Calculated properties

LDA on rescaled PBEsol geometries gives the solute Mo on the (111) surface of Rh [Fm-3m] (unreconstructed, with the B step (close-packed, with a triangular microfacet), on the vicinal (332) surface with terraces 12.3 Å wide, one Mo per 8.0 Å of step, with Mo in place of a top-layer Rh atom at the step's foot) a magnetic moment on the Mo atom of 0.0 Bohr magnetons.